Computed values

We ran PBEsol on r²SCAN geometries on an extra In atom in amorphous La2Si2O7 (charge 0, mean over cells' lowest sites) (remark: not checked against measurements; a learned potential made the glass) and found that its dissolution energy relative to bulk In is 2.07 eV and its incorporation energy relative to an isolated In atom is -0.65 eV.
When the reaction Al* + 3 F* + C2H6(g) → Al vacancy + AlF2(C2H5)(g) + HF(g) at a top Al atom (originally bonded to 6 F) on α-AlF3(01-12) at its sixfold site (1.92 nm² cell) is calculated with HSE06-D3(BJ)//r²SCAN+rVV10 (remark: r2SCAN+rVV10 missed its lab check on which materials etch), the total reaction energy per atom removed is 7.03 eV.
We ran HISS on the Ge_{Si} defect in sinoite (disilicon dinitride oxide) (total magnetic moment 0 μB for q = 0 and 1 μB for q = -1) (remark: one charge is never the lowest (negative U); such values missed their lab check) and found that its E_rel (q = 0, from the q = -1 geometry) is 2.49 eV, its HR factor, q = 0, starting at the q = -1 geometry is 64, its 1D effective phonon energy ħΩ, charge 0, 0/-1 CCD is 36 meV, its 1D effective phonon energy ħΩ, charge -1, 0/-1 CCD is 39 meV and its emission bandwidth at 0 K for hole capture by a center of charge -1 is 0.76 eV.
When one Ti atom inserted into a silicon-rich a-SiN:H network containing 13% hydrogen (average of the lowest-energy sites of the cells) is calculated with DD-PBE0 on r²SCAN geometries (remark: not checked against measurements; the glass is a bond-switching model; the guest binds to a flaw of the glass in some cells), the transition level ε(3+/2+) measured from the VBM is 0.13 eV.